| crystal | space group | case | method | remark | result |
|---|---|---|---|---|---|
| Ta2SiC | P6_3/mmc, #194 | - | MACE-MPA-0 (machine-learned potential) | - | lowest optical phonon at the zone centre (negative if imaginary) 70.27 cm⁻¹ |
| CaPdO3 | R-3, #148 | - | r²SCAN | - | lowest optical phonon at the zone centre (negative if imaginary) 202.8 cm⁻¹; mean lattice thermal conductivity at 300 K 10.14 W/(m K); lattice thermal conductivity across the c axis at 300 K 11.21 W/(m K); lattice thermal conductivity along the c axis at 300 K 7.983 W/(m K); mean lattice thermal conductivity at 300 K with a single isotope of each element 10.23 W/(m K) |
| CrRh4 | I4/m, #87 | +1% uniaxial strain along [100] | GGA-PBEsol | - | lowest optical phonon at the zone centre (negative if imaginary) 161.8 cm⁻¹ |
| Cu2Al3 | P-3m1, #164 | - | r²SCAN | - | lowest optical phonon at the zone centre (negative if imaginary) 129.7 cm⁻¹ |
| CdZn3O4 | P-4m2, #115 | +1% uniaxial strain along [001] | MACE-MPA-0 (machine-learned potential) | - | lowest optical phonon at the zone centre (negative if imaginary) 65.92 cm⁻¹ |
| CuF3 (copper trifluoride) | R-3c, #167 | -2.4% biaxial strain in the (10-10) plane | WC | - | lowest optical phonon at the zone centre (negative if imaginary) 156.7 cm⁻¹ |
| SbTe5 | P2/m, #10 | +3% biaxial strain in the (001) plane, other dimensions held | GGA-PBEsol | - | lowest optical phonon at the zone centre (negative if imaginary) -31.21 cm⁻¹ |
| SrSbBiO6 | P312, #149 | +3% uniaxial strain along [11-20], other dimensions held | GGA-PBEsol | - | lowest optical phonon at the zone centre (negative if imaginary) 103.5 cm⁻¹; mean electronic relative permittivity 4.123; long-wavelength refractive index (mean over directions) 2.031 |
| Hf2Mn3Fe | R-3m, #166 | -1% uniaxial strain along [0001] | r²SCAN | doubtful | lowest optical phonon at the zone centre (negative if imaginary) 149.8 cm⁻¹ |
| SC16 gallium monoarsenide | - | - | r²SCAN | - | lowest optical phonon at the zone centre (negative if imaginary) 71.47 cm⁻¹ |
| FrKI2 | R-3m, #166 | +3% biaxial strain in the (0001) plane, other dimensions held | GGA-PBEsol | - | lowest optical phonon at the zone centre (negative if imaginary) 41.20 cm⁻¹; mean electronic relative permittivity 2.889; long-wavelength refractive index (mean over directions) 1.700; birefringence (extraordinary less ordinary index) 0.009 |
| Cd4SeTe3 | Pm, #6 | -1.5% biaxial strain in the (001) plane, other dimensions held | bond-order (force field) | - | lowest optical phonon at the zone centre (negative if imaginary) 42.45 cm⁻¹ |